{"formula": "SrCd4", "sg": "I4/mmm", "case": "in the SrIn4 lattice", "xc": "PET-MAD-S 1.6 (machine-learned potential)", "remark": "without LO-TO splitting", "highest zone-center phonon [cm⁻¹]": 123}
{"formula": "ZrAu2Ga", "sg": "I4/mmm", "xc": "GGA-PBEsol", "bulk modulus [GPa]": 143}
{"formula": "WNi2", "sg": "Immm", "xc": "OFR2", "volume [Å³ per atom]": 12}
{"formula": "Hf4ZrTiSn2", "sg": "I4/mmm", "xc": "r²SCAN", "volume [Å³ per atom]": 21}
{"formula": "MoRh2Zn", "sg": "P4/mmm", "xc": "GGA-PBEsol", "density of states within about 0.2 eV of the Fermi level [states/eV per atom]": 0.597, "mean Fermi velocity [10⁵ m/s]": 5.459, "shear modulus (Hill average) [GPa]": 116.6, "Young's modulus (Hill average) [GPa]": 300.8, "elastic constant C11 [GPa]": 428.1, "elastic constant C12 [GPa]": 120.5}
{"formula": "GeAl2O4", "sg": "Ama2", "xc": "GGA-PBEsol", "formation energy [eV per atom]": -2.4}
{"formula": "Zn3CdO8", "sg": "R-3", "xc": "HSE", "calculated band gap [eV]": 4.2}
{"formula": "YAlN2", "sg": "P3m1", "case": "-1.5% uniaxial strain along [1-100]", "xc": "GGA-PBEsol", "volume [Å³ per atom]": 14}
{"formula": "Ga6PAs3Sb2", "sg": "P3m1", "xc": "r²SCAN", "remark": "without LO-TO splitting", "highest zone-center phonon [cm⁻¹]": 352}
{"formula": "RbLi2Sb", "sg": "Fm-3m", "xc": "SevenNet-l3i5 (machine-learned potential)", "formation energy [eV per atom]": -0.4}
{"formula": "MgZnSSe", "sg": "R3m", "xc": "r²SCAN", "lowest optical phonon at the zone centre (negative if imaginary) [cm⁻¹]": 41.92, "mean electronic relative permittivity": 4.918, "long-wavelength refractive index (mean over directions)": 2.218, "birefringence (extraordinary less ordinary index)": -0.043}
{"formula": "Ge3Si11", "sg": "I-4m2", "case": "in the Sn3Si11 lattice", "xc": "GGA-PBEsol", "calculated band gap [eV]": 0.5}
{"formula": "ordered CdS0.4Se0.6", "sg": "R3m", "case": "under biaxial strain of +1% in the (0001) plane", "xc": "Stillinger-Weber (force field)", "lowest optical phonon at the zone centre (negative if imaginary) [cm⁻¹]": 44.42}
{"formula": "ZrCoZnIn", "sg": "F-43m", "xc": "SevenNet-l3i5 (machine-learned potential)", "formation energy [eV per atom]": -0.2}
{"formula": "Mg2CdZnO4", "sg": "P-4m2", "case": "+1% uniaxial strain along [001], other dimensions held", "xc": "r²SCAN", "energy relative to the unstrained cell [meV/atom]": 0.586, "uniaxial stress, positive in tension [GPa]": 1.466}
{"formula": "Sc2MoB6", "sg": "P6/mmm", "xc": "r2SCAN+rVV10", "formation energy [eV per atom]": -0.8}